Computed values

At the r²SCAN level, an O atom (bonded to 1 In and 2 Ga; 2.78 Å from the defect) at an O vacancy holding one H (charge -1; as H on metal; the missing O was bonded to 1 Ga and 2 Zn; nearest metals Ga at 1.8 Å, Zn at 2.0 Å, Zn at 2.7 Å, Ga at 3.0 Å and Ga at 3.3 Å) in a-InGaZnO$_4$ (cooling rate 3 K/ps) (remark: such values missed their lab check; a learned potential made the glass; metals trap two of the electrons, and in HSE06 such forms are almost never as stable as charge +1; includes a lasting rearrangement of the glass) shows a ¹⁷O NMR quadrupolar coupling parameter C_Q of 4.55 MHz and an EFG asymmetry parameter η of 0.14.

At the LAK on r2SCAN geometries level, an O atom (bonded to 4 In; 2.87 Å from the defect) at an O vacancy holding two H (charge +2; as one H on metal and a hydroxyl; the missing O was bonded to 3 In and 1 Ga; nearest metals Ga at 1.7 Å, In at 2.3 Å, In at 2.6 Å, In at 2.9 Å and In at 3.3 Å) in amorphous phase of In-Ga-Zn-O with 3:1:1 cation stoichiometry (remark: such values missed their lab check; a learned potential made the glass) shows a ¹⁷O NMR quadrupolar coupling parameter C_Q of 3.20 MHz.

According to HSE06 on r2SCAN geometries, an O atom (bonded to 1 Ga and 2 Zn; 3.33 Å from the defect) at an O vacancy holding two H (charge 0; as two H on metals; the missing O was bonded to 3 In; nearest metals In at 1.9 Å, In at 2.2 Å, In at 2.3 Å, Zn at 2.9 Å and Zn at 3.2 Å) in amorphous In-Ga-Zn oxide (In:Ga:Zn = 4:2:3) (remark: such values missed their lab check; a learned potential made the glass; the sign means little, as η is near 1) has a ¹⁷O NMR quadrupolar coupling parameter C_Q of 4.20 MHz.

At the LAK on r2SCAN geometries level, an O atom (bonded to 3 Ga; 2.30 Å from the defect) at interstitial H (charge -1; as a hydroxyl; nearest metals Ga at 2.4 Å, Ga at 2.4 Å, Ga at 2.8 Å, Ga at 3.2 Å and Ga at 3.4 Å) in amorphous Ga$_2$O$_3$ (remark: such values missed their lab check; a learned potential made the glass; metals trap two of the electrons, and in HSE06 such forms are almost never as stable as charge +1; includes a lasting rearrangement of the glass) shows a ¹⁷O NMR quadrupolar coupling parameter C_Q of 5.06 MHz.

At the r²SCAN level, an O atom (bonded to 2 Ga and 2 Zn; 3.84 Å from the defect) at interstitial H (charge +1; as a hydroxyl; nearest metals Zn at 2.4 Å, Zn at 2.5 Å, Zn at 2.5 Å, Zn at 2.6 Å and Ga at 2.8 Å) in amorphous phase of In-Ga-Zn-O with 1:3:6 cation stoichiometry (remark: such values missed their lab check; a learned potential made the glass) shows a ¹⁷O NMR quadrupolar coupling parameter C_Q of -2.25 MHz and an EFG asymmetry parameter η of 0.42.

According to LAK on r2SCAN geometries, an O atom (bonded to 3 Ga; 2.86 Å from the defect) at an O vacancy (charge +2; the missing O was bonded to 3 Ga; nearest metals Ga at 2.5 Å, Ga at 2.7 Å, Ga at 3.3 Å, Zn at 3.3 Å and Zn at 3.4 Å) in amorphous phase of In-Ga-Zn-O with 1:2:1 cation stoichiometry (remark: such values missed their lab check; a learned potential made the glass; includes a lasting rearrangement of the glass) has a ¹⁷O NMR quadrupolar coupling parameter C_Q of 4.44 MHz.

At the LAK on r2SCAN geometries level, an O atom (bonded to 4 In; 2.35 Å from the defect) at interstitial H (charge -1; as H on metal; nearest metals In at 1.8 Å, In at 2.0 Å, In at 2.8 Å, In at 3.0 Å and In at 3.4 Å) in amorphous phase of In-Ga-Zn-O with 3:1:2 cation stoichiometry (remark: such values missed their lab check; a learned potential made the glass; usually not the lowest form at this charge; includes a lasting rearrangement of the glass) shows a ¹⁷O NMR quadrupolar coupling parameter C_Q of -0.21 MHz.

According to r²SCAN, an O atom (bonded to 4 In at 2.10 to 2.25 Å) in amorphous In-Ga-Zn oxide (In:Ga:Zn = 2:1:1) (defect-free, quenched sample 7) (remark: such values missed their lab check; a learned potential made the glass) has a ¹⁷O NMR quadrupolar coupling parameter C_Q of -1.04 MHz and an EFG asymmetry parameter η of 0.58.

According to LAK on r2SCAN geometries, an O atom (bonded to 2 In and 2 Zn at 1.99 to 2.46 Å) in a-InZnO (In:Zn = 1:3) (pristine, quenched model 2) (remark: such values missed their lab check; a learned potential made the glass) has a ¹⁷O NMR quadrupolar coupling parameter C_Q of 1.62 MHz.

According to LAK on r2SCAN geometries, an O atom (bonded to 1 In, 1 Ga and 1 Zn; 3.10 Å from the defect) at an O vacancy (charge +2; the missing O was bonded to 1 Ga and 2 Zn; nearest metals Zn at 1.9 Å, Zn at 2.1 Å, Ga at 2.6 Å, Ga at 3.1 Å and Zn at 3.2 Å) in amorphous phase of In-Ga-Zn-O with 1:1:2 cation stoichiometry (remark: such values missed their lab check; a learned potential made the glass) has a ¹⁷O NMR quadrupolar coupling parameter C_Q of 4.17 MHz.

At the r²SCAN level, an O atom (bonded to 1 In and 3 Ga at 1.91 to 2.33 Å) in a-InGaO (In:Ga = 1:5) (pristine, quenched model 1) (remark: such values missed their lab check; a learned potential made the glass) shows a ¹⁷O NMR quadrupolar coupling parameter C_Q of -1.99 MHz and an EFG asymmetry parameter η of 0.32.

According to r²SCAN, an O atom (bonded to 2 Ga and 1 Zn at 1.84 to 2.04 Å) in amorphous phase of In-Ga-Zn-O with 1:3:2 cation stoichiometry (pristine, quenched model 1) (remark: such values missed their lab check; a learned potential made the glass) has a ¹⁷O NMR quadrupolar coupling parameter C_Q of -5.26 MHz and an EFG asymmetry parameter η of 0.83.

According to r²SCAN, an O atom (bonded to 4 Zn; 3.04 Å from the defect) at interstitial H (charge +1; as a hydroxyl; nearest metals Zn at 2.3 Å, Zn at 2.4 Å, Zn at 2.5 Å, Zn at 2.7 Å and Zn at 2.7 Å) in a-GaZnO (Ga:Zn = 1:5) (remark: such values missed their lab check; a learned potential made the glass; includes a lasting rearrangement of the glass; the sign means little, as η is near 1) has a ¹⁷O NMR quadrupolar coupling parameter C_Q of -2.25 MHz and an EFG asymmetry parameter η of 0.96.

At the HSE06 on r2SCAN geometries level, an O atom (bonded to 1 In and 2 Ga; 3.69 Å from the defect) at interstitial H (charge -1; as a hydroxyl; nearest metals Ga at 2.4 Å, Ga at 2.5 Å, Ga at 2.9 Å, In at 3.1 Å and Ga at 3.3 Å) in amorphous phase of In-Ga-Zn-O with 1:4:1 cation stoichiometry (remark: such values missed their lab check; a learned potential made the glass; metals trap two of the electrons, and in HSE06 such forms are almost never as stable as charge +1) shows a ¹⁷O NMR quadrupolar coupling parameter C_Q of 5.59 MHz.

At the LAK on r2SCAN geometries level, an O atom (bonded to 2 Ga and 1 Zn; to 1 Ga and 2 Zn without the defect; 3.46 Å from the defect) at an O vacancy (charge +2; the missing O was bonded to 1 Ga and 3 Zn; nearest metals Ga at 2.5 Å, Zn at 2.6 Å, Zn at 2.7 Å, Zn at 2.8 Å and Ga at 3.6 Å) in a-GaZnO (Ga:Zn = 1:1) (remark: such values missed their lab check; a learned potential made the glass; includes a lasting rearrangement of the glass) shows a ¹⁷O NMR quadrupolar coupling parameter C_Q of -4.61 MHz.